First-principles data

With PBE+D3(BJ), we obtain for S-site Cl (Cl_S) (site 1 of 2) in 3R-niobium disulfide (with 7.14% chlorine) (remark: doubtful) a D(E) averaged from about 0.4 eV below to about 0.4 eV above E_F of 0.627 states/eV per atom.
Calculations on a neutral Sr vacancy (8-fold site) in Sr3Ir2O7 in Ccce (48-atom cell) with DFT-PBE (remark: doubtful) yield a D(E) averaged from about 0.4 eV below to about 0.4 eV above E_F of 0.583 states/eV per atom.